Computed values

Q: What does r²SCAN give for Ba2HfWO6 (Fm-3m)?
A: The density is 8.72 g/cm3, the formation energy ΔE$_{cp}$ relative to the most competing phases is 96 meV atom⁻¹, the E$_{coh}$ per atom is 6.64 eV per atom and the density of states at the Fermi level is 0.26 per eV per atom.

Q: What does r2SCAN+rVV10 give for beryllium boride (BeB$_7$) (Ima2)?
A: The density is 2.35 g/cm3, the formation energy ΔE$_{cp}$ relative to the most competing phases is 15 meV atom⁻¹ and the E$_{coh}$ per atom is 6.07 eV per atom.

Task: estimate the r²SCAN result for lanthanum gallium germanide (La$_2$GaGe$_2$) (C2/c).
Answer: density 6.67 g/cm3, formation energy ΔE$_{cp}$ relative to the most competing phases 79 meV atom⁻¹, E$_{coh}$ per atom 4.50 eV per atom and density of states at the Fermi level 0.54 per eV per atom

Q: What does r²SCAN give for CsCuF6 (R-3m)?
A: The density is 3.76 g/cm3, the formation energy ΔE$_{cp}$ relative to the most competing phases is 23 meV atom⁻¹ and the E$_{coh}$ per atom is 2.88 eV per atom.

Task: estimate the r²SCAN result for ScZr6In (Pmmn).
Answer: density 6.35 g/cm3, formation energy ΔE$_{cp}$ relative to the most competing phases 29 meV atom⁻¹, E$_{coh}$ per atom 5.21 eV per atom and density of states at the Fermi level 0.76 per eV per atom

Task: estimate the r2SCAN+rVV10 result for barium palladium oxide (Ba$_2$PdO$_3$) (Immm).
Answer: density 6.88 g/cm3, formation energy ΔE$_{cp}$ relative to the most competing phases -67 meV atom⁻¹ and E$_{coh}$ per atom 5.16 eV per atom

Q: What does r2SCAN+rVV10 give for K2PtTe2 (Immm)?
A: The density is 5.52 g/cm3, the formation energy ΔE$_{cp}$ relative to the most competing phases is -48 meV atom⁻¹ and the E$_{coh}$ per atom is 3.53 eV per atom.

Task: estimate the r²SCAN result for yttrium palladium silicide (YPd$_2$Si) (Pnma).
Answer: density 7.82 g/cm3, formation energy ΔE$_{cp}$ relative to the most competing phases -12 meV atom⁻¹, E$_{coh}$ per atom 5.25 eV per atom and density of states at the Fermi level 0.36 per eV per atom